{"formula": "CH2CH adsorbed on Mo(110) precovered with 8.0 O per nm²", "case": "1.12 nm² cell", "xc": "rev-vdW-DF2", "remark": "the layer rearranges into a higher form than its reference, and a lower one may exist", "minimum bond length from adsorbed-species carbon to surface molybdenum [Å]": 2.13, "maximum C-H bond length within the adsorbate [Å]": 1.12, "adsorbate C–C bond length [Å]": 1.47}